The reaction O-[C2H6ClSi]* + HfCl4 → O-HfCl3* + [C2H6ClSi]Cl at a full inhibitor layer of dichlorodimethylsilane (bound by SiMe2Cl2 + H* → SiC2H6Cl* + HCl; 3.3 per nm²) on amorphous HfO2 with 6.7 OH/nm² (lateral cell area: 1.19 nm²) was studied in HSE06-D3(BJ)//r²SCAN+rVV10 (remark: not checked against measurements; from a constrained structure, not a true saddle; one patch of a glass that a learned potential made), where its transition-state energy referenced to the reactants at infinite separation equals 1.58 eV and its energy barrier with respect to the adsorbed state equals 2.45 eV. The reaction Hf(NMe2)4 → Hf(NMe2)3* + NMe2* (Hf(NMe2)4 = tetrakis(dimethylamido)hafnium) at a full inhibitor layer of 1,3-diisopropylimidazol-2-ylidene (bound by IiPr → C9H15N2* + ½ H2; 1.9 per nm²) on bare Ru(0001) surface (lateral cell area: 1.57 nm²) was studied in r²SCAN+rVV10 (remark: not checked against measurements; from a constrained structure, not a true saddle), where its transition-state energy referenced to the reactants at infinite separation equals 3.92 eV, its energy barrier with respect to the adsorbed state equals 4.69 eV and its ΔE‡ shift of the TS level by the inhibitor (inhibited − uninhibited, best site on each) equals 7.12 eV. The reaction [C4H9S]* + HfCp(OMe)3 → OMe* + [C4H9S]Hf(C5H5)(OMe)2 (HfCp(OMe)3 = (cyclopentadienyl)trimethoxohafnium) at a full inhibitor layer of butanethiol (bound by BuSH → C4H9S* + ½ H2; 6.1 per nm²) on bare W(110) surface (lateral cell area: 1.48 nm²) was studied in rev-vdW-DF2//r²SCAN+rVV10 (remark: not checked against measurements; an inhibitor lifts off the surface, over an unknown barrier; from a constrained structure, not a true saddle), where its transition-state energy referenced to the reactants at infinite separation equals 6.76 eV and its energy barrier with respect to the adsorbed state equals 7.14 eV. Within optB88-vdW//r²SCAN+rVV10, the reaction [C4H10O3P]* + Mo(CO)6 → [C4H10O3P]Mo(CO)5* + CO at a full inhibitor layer of butylphosphonic acid (bound by BuPO3H2 → PC4H10O3* + ½ H2; 5.6 per nm²) on clean TiN(100) (lateral cell area: 1.78 nm²) (remark: not checked against measurements; from a constrained structure, not a true saddle) is found to have a transition-state energy referenced to the reactants at infinite separation of 7.13 eV and an energy barrier with respect to the adsorbed state of 7.54 eV. The reaction Ru(EtCp)2 → C14H17Ru* + H* (by C-H scission; Ru(EtCp)2 = bis(ethylcyclopentadienyl)ruthenium) on bare Cu(110) surface (lateral cell area: 1.08 nm²) was studied in rev-vdW-DF2//r²SCAN+rVV10 (remark: r2SCAN+rVV10 missed its lab check on barriers), where its transition-state energy referenced to the reactants at infinite separation equals 0.05 eV. Within rev-vdW-DF2//r²SCAN+rVV10, the reaction HfCl4 → HfCl3* + Cl* at a full inhibitor layer of aniline (bound by aniline → C6H6N* + ½ H2; 3.9 per nm²), less one molecule per cell, on Mo(110), with half a layer of O in threefold hollows (2×1) (1.82 nm² cell) (remark: not checked against measurements; the top may be a constrained point on the way into the layer) is found to have a transition-state energy referenced to the reactants at infinite separation of -0.03 eV. Within rev-vdW-DF2//r²SCAN+rVV10, the reaction Ru(tmm)(CO)3 → Ru(tmm)(CO)2* + CO (Ru(tmm)(CO)3 = tricarbonyl(trimethylenemethane)ruthenium) at a full inhibitor layer of bis(dimethylamino)dimethylsilane (bound by SiMe2(NMe2)2 + H* → SiC4H12N* + C2H7N; 2.0 per nm²), less one molecule per cell, on amorphous MoO3 with 4.1 OH per nm² (a model of molybdenum's native oxide) (1.46 nm² cell) (remark: not checked against measurements; an unconfirmed saddle; one patch of a glass that a learned potential made) is found to have a transition-state energy referenced to the reactants at infinite separation of 1.08 eV, an energy barrier with respect to the adsorbed state of 1.85 eV and a ΔE‡ shift of the TS level by the inhibitor (inhibited − uninhibited, best site on each) of 0.22 eV. The reaction [C6H6N]* + GaCl3 → Cl* + [C6H6N]GaCl2 at a full inhibitor layer of aniline (bound by aniline + OH* → C6H6N* + H2O; 4.5 per nm²), less one molecule per cell, on amorphous Al2O3 with 7.2 OH/nm² (lateral cell area: 1.11 nm²) was studied in rev-vdW-DF2//r²SCAN+rVV10 (remark: not checked against measurements; from a constrained structure, not a true saddle; one patch of a glass that a learned potential made; the slab has a lower form), where its transition-state energy referenced to the reactants at infinite separation equals -0.21 eV and its energy barrier with respect to the adsorbed state equals 0.81 eV. Within HSE06-D3(BJ)//r²SCAN+rVV10, the reaction O-H* + TiI4 → O-TiI3* + HI at a full inhibitor layer of (dimethylamino)trimethylsilane (bound by SiMe3(NMe2) + H* → SiC3H9* + C2H7N; 0.7 per nm²) on SiOCH, modeled as methylated amorphous SiO2 with 2.8 Si-CH3 and 1.4 OH per nm² (lateral cell area: 1.45 nm²) (remark: not checked against measurements; one patch of a glass that a learned potential made; the slab may have a lower form) is found to have a transition-state energy referenced to the reactants at infinite separation of 0.20 eV, an energy barrier with respect to the adsorbed state of 1.15 eV, a ΔE‡ shift of the TS level by the inhibitor (inhibited − uninhibited, best site on each) of 0.58 eV, a reaction energy with the products still adsorbed, referenced to the separated reactants of -0.39 eV and a ΔE, separated reactants → separated products of 0.15 eV. Within rev-vdW-DF2//r²SCAN+rVV10, the reaction MoO2Cl2 → MoOCl* + O* + Cl* (in which further bonds part too) on bare WC(0001) with an outermost W layer (lateral cell area: 0.88 nm²) (remark: r2SCAN+rVV10 missed its lab check on barriers; a lower path may exist; a structure isn't fully relaxed; other bonds change too) is found to have a transition-state energy referenced to the reactants at infinite separation of -3.09 eV. Within optB88-vdW//r²SCAN+rVV10, the reaction O-H* + Hf(NMe2)4 → O-Hf(NMe2)3* + HNMe2 (Hf(NMe2)4 = tetrakis(dimethylamido)hafnium) at a full inhibitor layer of aniline (bound by aniline + OH* → C6H6N* + H2O; 4.9 per nm²), less one molecule per cell, on hydroxylated (0001) face of hexagonal wurtzite ZnO with OH in bridging positions at 5.6 groups per nm² (lateral cell area: 1.44 nm²) (remark: not checked against measurements; from a constrained structure, not a true saddle; its electronic state is in doubt; the polar slab has an unscreened field) is found to have a transition-state energy referenced to the reactants at infinite separation of 2.93 eV, an energy barrier with respect to the adsorbed state of 3.85 eV and a ΔE‡ shift of the TS level by the inhibitor (inhibited − uninhibited, best site on each) of 5.82 eV. Within rev-vdW-DF2//r²SCAN+rVV10, the reaction [C4H9S]* + MoCl5 → Cl* + [C4H9S]MoCl4 at a full inhibitor layer of butanethiol (bound by BuSH → C4H9S* + H*; 4.4 per nm²) on bare NiSi(010) surface, indexed in Pnma with b as the shortest axis (lateral cell area: 1.13 nm²) (remark: not checked against measurements; from a constrained structure, not a true saddle; the products lie above the transition state; the slab has a lower form) is found to have a transition-state energy referenced to the reactants at infinite separation of 0.04 eV. The reaction [C9H21NO3Si]H* + Hf(NMe2)4 → [C9H21NO3Si]Hf(NMe2)3* + HNMe2 (Hf(NMe2)4 = tetrakis(dimethylamido)hafnium) at a full inhibitor layer of (3-aminopropyl)triethoxysilane (bound by APTES → SiC9H22NO3* + H*; 1.7 per nm²), less one molecule per cell, on a-Si3N4 slab terminated by NH2 (4.3 nm⁻²) and NH (4.3 nm⁻²) (lateral cell area: 1.16 nm²) was studied in optB88-vdW//r²SCAN+rVV10 (remark: not checked against measurements; its edge-sharing tetrahedra may be unusually reactive; one patch of a glass that a learned potential made; the slab has a lower form), where its transition-state energy referenced to the reactants at infinite separation equals 0.32 eV, its energy barrier with respect to the adsorbed state equals 1.54 eV, its reaction energy with the products still adsorbed, referenced to the separated reactants equals -0.30 eV and its ΔE, separated reactants → separated products equals -0.48 eV. Within r²SCAN+rVV10, the reaction Ge-H* + MoOCl4 → Ge-Cl* + MoHOCl3 on Si0.5Ge0.5(100), with OH on each dimer's Si and H on its Ge, on alternate sides of the row (1.22 nm² cell) (remark: this method missed its lab check on barriers; one random arrangement of the alloy) is found to have a transition-state energy referenced to the reactants at infinite separation of -0.66 eV.